Calculated properties

We ran HSE06 on r2SCAN geometries on a Ga atom (bonded to 5 O; 3.63 Å from the defect) at interstitial H (charge -1; as a hydroxyl; nearest metals In at 2.5 Å, Ga at 2.6 Å, Ga at 2.6 Å, In at 3.0 Å and Ga at 3.2 Å) in non-crystalline In-Ga oxide of metal composition In:Ga = 1:5 (remark: such values missed their lab check; a learned potential made the glass; metals trap two of the electrons, and in HSE06 such forms are almost never as stable as charge +1) and found that its quadrupole coupling C_Q of ⁷¹Ga is 25.7 MHz.

When a Ga atom (bonded to 4 O; 3.15 Å from the defect) at interstitial H (charge +1; as a hydroxyl; nearest metals Ga at 2.3 Å, Ga at 2.4 Å, Ga at 2.7 Å, Ga at 2.9 Å and Ga at 3.1 Å) in non-crystalline Ga-Zn oxide of metal composition Ga:Zn = 5:1 is calculated with HSE06 on r2SCAN geometries (remark: such values missed their lab check; a learned potential made the glass), the quadrupole coupling C_Q of ⁷¹Ga is 17.9 MHz.

We ran HSE06 on r2SCAN geometries on a Ga atom (bonded to 4 O at 1.79 to 1.93 Å) in amorphous In-Ga-Zn oxide (In:Ga:Zn = 3:2:1) (defect-free, quenched sample 4) (remark: such values missed their lab check; a learned potential made the glass) and found that its quadrupole coupling C_Q of ⁷¹Ga is 23.1 MHz.

We ran HSE06 on r2SCAN geometries on a Ga atom (bonded to 5 O at 1.85 to 1.97 Å) in non-crystalline Ga-Zn oxide of metal composition Ga:Zn = 2:1 (pristine, quenched model 8) (remark: such values missed their lab check; a learned potential made the glass) and found that its quadrupole coupling C_Q of ⁷¹Ga is -12.0 MHz.

When a Ga atom (bonded to 4 O at 1.83 to 1.86 Å) in non-crystalline In-Ga oxide of metal composition In:Ga = 2:1 (pristine, quenched model 7) is calculated with HSE06 on r2SCAN geometries (remark: such values missed their lab check; a learned potential made the glass), the quadrupole coupling C_Q of ⁷¹Ga is -21.0 MHz.

When a Ga atom (bonded to 4 O; 2.76 Å from the defect) at interstitial H (charge -1; as a hydroxyl; nearest metals Ga at 2.4 Å, Zn at 2.5 Å, Ga at 2.8 Å, In at 2.8 Å and Zn at 3.0 Å) in amorphous In-Ga-Zn oxide (In:Ga:Zn = 1:4:1) is calculated with HSE06 on r2SCAN geometries (remark: such values missed their lab check; a learned potential made the glass; metals trap two of the electrons, and in HSE06 such forms are almost never as stable as charge +1), the quadrupole coupling C_Q of ⁷¹Ga is 19.9 MHz.

We ran r²SCAN on a Ga atom (bonded to 4 O; 3.76 Å from the defect) at interstitial H (charge -1; as H on metal; nearest metals In at 1.7 Å, Zn at 2.7 Å, Zn at 2.9 Å, Ga at 3.3 Å and Ga at 3.8 Å) in amorphous InGaZnO_x (In/Ga/Zn molar ratio 2/3/1) (remark: such values missed their lab check; a learned potential made the glass; usually not the lowest form at this charge; includes a lasting rearrangement of the glass) and found that its quadrupole coupling C_Q of ⁷¹Ga is 21.1 MHz and its field-gradient asymmetry η is 0.32.

We ran LAK on r2SCAN geometries on a Ga atom (bonded to 4 O and 1 H; to 4 O without the defect; 1.79 Å from the defect) at an O vacancy holding one H (charge +1; as H on metal; the missing O was bonded to 1 In and 3 Ga; nearest metals Ga at 1.9 Å, Ga at 1.9 Å, Ga at 2.4 Å, In at 2.7 Å and Ga at 3.2 Å) in non-crystalline In-Ga oxide of metal composition In:Ga = 1:2 (remark: such values missed their lab check; a learned potential made the glass) and found that its quadrupole coupling C_Q of ⁷¹Ga is 13.0 MHz.

We ran HSE06 on r2SCAN geometries on a Ga atom (bonded to 4 O at 1.80 to 1.92 Å) in a-Ga$_2$O$_3$ (pristine, quenched model 5) (remark: such values missed their lab check; a learned potential made the glass) and found that its quadrupole coupling C_Q of ⁷¹Ga is 28.7 MHz.

We ran HSE06 on r2SCAN geometries on a Ga atom (bonded to 4 O; 3.57 Å from the defect) (the lower in coupling of 2 such) at an O vacancy (charge 0; the missing O was bonded to 2 In and 1 Zn; nearest metals In at 1.7 Å, In at 1.9 Å, Zn at 2.0 Å, Zn at 2.9 Å and Ga at 3.6 Å) in amorphous InGaZnO_x (In/Ga/Zn molar ratio 2/1/2) (remark: such values missed their lab check; a learned potential made the glass) and found that its quadrupole coupling C_Q of ⁷¹Ga is -17.1 MHz.

When a Ga atom (bonded to 4 O at 1.79 to 1.87 Å) in non-crystalline Ga-Zn oxide of metal composition Ga:Zn = 1:1 (pristine, quenched model 8) is calculated with r²SCAN (remark: such values missed their lab check; a learned potential made the glass), the quadrupole coupling C_Q of ⁷¹Ga is 14.6 MHz and the field-gradient asymmetry η is 0.48.

When a Ga atom (with a share of the trapped electrons; neighbours O at 1.86, 1.87 and 2.00 Å; nearest metal In at 2.68 Å; 2.76 Å from the defect) at interstitial H (charge -1; as a hydroxyl; nearest metals Zn at 2.6 Å, In at 2.8 Å, Ga at 2.8 Å, In at 2.8 Å and Zn at 2.9 Å) in amorphous In-Ga-Zn oxide (In:Ga:Zn = 3:1:2) is calculated with LAK on r2SCAN geometries (remark: such values missed their lab check; a learned potential made the glass; it may ionize in a larger cell; metals trap two of the electrons, and in HSE06 such forms are almost never as stable as charge +1; the sign means little, as η is near 1), the quadrupole coupling C_Q of ⁷¹Ga is -21.9 MHz and the field-gradient asymmetry η is 0.95.

We ran r²SCAN on a Ga atom (bonded to 4 O; 3.05 Å from the defect) at an O vacancy holding one H (charge -1; as H on metal; the missing O was bonded to 2 Ga and 1 Zn; nearest metals Ga at 1.5 Å, Ga at 1.7 Å, Zn at 2.3 Å, Ga at 3.2 Å and Ga at 3.3 Å) in amorphous InGaZnO_x (In/Ga/Zn molar ratio 1/3/2) (remark: such values missed their lab check; a learned potential made the glass; metals trap two of the electrons, and in HSE06 such forms are almost never as stable as charge +1) and found that its quadrupole coupling C_Q of ⁷¹Ga is -20.0 MHz and its field-gradient asymmetry η is 0.42.

We ran HSE06 on r2SCAN geometries on a Ga atom (bonded to 4 O; 3.44 Å from the defect) at interstitial H (charge -1; as a hydroxyl; nearest metals Zn at 2.4 Å, Zn at 2.5 Å, Zn at 2.6 Å, Zn at 2.6 Å and Ga at 3.2 Å) in non-crystalline Ga-Zn oxide of metal composition Ga:Zn = 1:2 (remark: such values missed their lab check; a learned potential made the glass; metals trap two of the electrons, and in HSE06 such forms are almost never as stable as charge +1; includes a lasting rearrangement of the glass) and found that its quadrupole coupling C_Q of ⁷¹Ga is 19.7 MHz.

When a Ga atom (bonded to 4 O; 3.27 Å from the defect) at interstitial H (charge -1; as a hydroxyl; nearest metals Ga at 2.5 Å, In at 2.7 Å, In at 3.0 Å, Ga at 3.1 Å and Zn at 3.1 Å) in amorphous InGaZnO_x (In/Ga/Zn molar ratio 1/2/1) is calculated with LAK on r2SCAN geometries (remark: such values missed their lab check; a learned potential made the glass; it may ionize in a larger cell; metals trap two of the electrons, and in HSE06 such forms are almost never as stable as charge +1; the sign means little, as η is near 1), the quadrupole coupling C_Q of ⁷¹Ga is -10.5 MHz.

When a Ga atom (bonded to 4 O at 1.79 to 1.89 Å) (the lower in coupling of 2 such) in non-crystalline In-Ga oxide of metal composition In:Ga = 1:1 (pristine, quenched model 5) is calculated with HSE06 on r2SCAN geometries (remark: such values missed their lab check; a learned potential made the glass), the quadrupole coupling C_Q of ⁷¹Ga is -21.6 MHz.

We ran LAK on r2SCAN geometries on a Ga atom (bonded to 4 O and 1 H; to 4 O without the defect; 1.72 Å from the defect) at an O vacancy holding one H (charge -1; as H on metal; the missing O was bonded to 1 In, 1 Ga and 2 Zn; nearest metals In at 1.6 Å, Ga at 1.6 Å, Zn at 2.5 Å, Ga at 2.9 Å and Zn at 2.9 Å) in amorphous InGaZnO_x (In/Ga/Zn molar ratio 1/1/2) (remark: such values missed their lab check; a learned potential made the glass; metals trap two of the electrons, and in HSE06 such forms are almost never as stable as charge +1; the sign means little, as η is near 1) and found that its quadrupole coupling C_Q of ⁷¹Ga is 15.2 MHz.

We ran r²SCAN on a Ga atom (bonded to 4 O; 2.93 Å from the defect) at interstitial H (charge -1; as H on metal; nearest metals In at 1.8 Å, Zn at 2.5 Å, Ga at 2.9 Å, In at 3.1 Å and Ga at 3.1 Å) in a-InGaZnO$_4$ obtained at a quenching rate of 3 K ps⁻¹ (remark: such values missed their lab check; a learned potential made the glass; usually not the lowest form at this charge; includes a lasting rearrangement of the glass) and found that its quadrupole coupling C_Q of ⁷¹Ga is 11.6 MHz and its field-gradient asymmetry η is 0.38.

When a Ga atom (with a share of the trapped electrons; neighbours O at 1.91, 1.97 and 1.97 Å; nearest metal Zn at 2.44 Å; 1.59 Å from the defect) at an O vacancy (charge 0; the missing O was bonded to 1 Ga and 3 Zn; nearest metals Ga at 1.6 Å, Zn at 1.7 Å, Zn at 2.6 Å, Zn at 2.8 Å and Ga at 3.2 Å) in non-crystalline Ga-Zn oxide of metal composition Ga:Zn = 1:5 is calculated with r²SCAN (remark: such values missed their lab check; a learned potential made the glass), the quadrupole coupling C_Q of ⁷¹Ga is -27.5 MHz and the field-gradient asymmetry η is 0.67.

We ran HSE06 on r2SCAN geometries on a Ga atom (bonded to 4 O; 3.00 Å from the defect) at interstitial H (charge -1; as a hydroxyl; nearest metals Zn at 2.6 Å, Zn at 2.7 Å, Zn at 2.9 Å, Ga at 3.0 Å and In at 3.2 Å) in amorphous InGaZnO_x (In/Ga/Zn molar ratio 1/3/6) (remark: such values missed their lab check; a learned potential made the glass; it may ionize in a larger cell; metals trap two of the electrons, and in HSE06 such forms are almost never as stable as charge +1) and found that its quadrupole coupling C_Q of ⁷¹Ga is 18.8 MHz.